First-principles data

| compound | space group | system | functional | result |
|---|---|---|---|---|
| VP2S6 | Fdd2 | - | r2SCAN+rVV10 | ρ 2.77 g/cm^3; E_coh per atom 3.85 eV/atom |
| EuMgPt | Pnma | - | DFT (r2SCAN) | ρ 9.06 g/cm^3; energy relative to the most stable decomposition products -81 meV/atom; E_coh per atom 4.07 eV/atom; density of states at the Fermi level 0.54 per eV per atom |
| KIF2 | P4/mmm | - | DFT (r2SCAN) | ρ 3.39 g/cm^3; energy relative to the most stable decomposition products 142 meV/atom; E_coh per atom 2.83 eV/atom |
| WFeP2 | P21/m | - | DFT (r2SCAN) | ρ 9.23 g/cm^3; energy relative to the most stable decomposition products 54 meV/atom; E_coh per atom 5.24 eV/atom; density of states at the Fermi level 0.45 per eV per atom |
| Ag3TeBr | R3 | - | r2SCAN+rVV10 | ρ 7.13 g/cm^3; energy relative to the most stable decomposition products 34 meV/atom; E_coh per atom 2.90 eV/atom |
| KLi2YBi2 | P-3m1 | - | DFT (r2SCAN) | ρ 5.36 g/cm^3; energy relative to the most stable decomposition products -9 meV/atom; E_coh per atom 2.91 eV/atom |
| TlThF5 | P-1 | - | DFT (r2SCAN) | ρ 7.43 g/cm^3; energy relative to the most stable decomposition products 39 meV/atom; E_coh per atom 5.50 eV/atom |
| NaCuOF | Pmmm | - | DFT (r2SCAN) | ρ 4.36 g/cm^3; energy relative to the most stable decomposition products 323 meV/atom; E_coh per atom 3.71 eV/atom; density of states at the Fermi level 0.26 per eV per atom |
| NaCrVF6 | Pc | - | DFT (r2SCAN) | ρ 3.56 g/cm^3; energy relative to the most stable decomposition products 15 meV/atom; E_coh per atom 4.69 eV/atom |
| Ru7B6P | P-6 | - | DFT (r2SCAN) | ρ 9.03 g/cm^3; energy relative to the most stable decomposition products 35 meV/atom; E_coh per atom 6.40 eV/atom; density of states at the Fermi level 0.31 per eV per atom |
| GdHO | Pnma | - | DFT (PBE) | ρ 7.25 g/cm^3; energy relative to the most stable decomposition products -30 meV/atom; E_coh per atom 5.24 eV/atom |
| ThNi2Ge2 | I4/mmm | - | DFT (r2SCAN) | ρ 9.81 g/cm^3; E_coh per atom 5.32 eV/atom; density of states at the Fermi level 0.498 per eV per atom |
| CsNaCuS3 | C2/m | - | DFT (r2SCAN) | ρ 3.82 g/cm^3; energy relative to the most stable decomposition products 84 meV/atom; E_coh per atom 3.18 eV/atom |
| BaIrIn2 | Cmcm | spin-paired calculation | DFT (r2SCAN) | ρ 8.81 g/cm^3; E_coh per atom 3.99 eV/atom; density of states at the Fermi level 0.48 per eV per atom |
| Mn3Ir3Ga2B | P-62m | - | DFT (r2SCAN) | ρ 12.48 g/cm^3; energy relative to the most stable decomposition products 5 meV/atom; E_coh per atom 5.25 eV/atom; density of states at the Fermi level 0.28 per eV per atom |
| Tl2OsF6 | C2/m | - | DFT (r2SCAN) | ρ 7.99 g/cm^3; energy relative to the most stable decomposition products 5 meV/atom; E_coh per atom 3.94 eV/atom |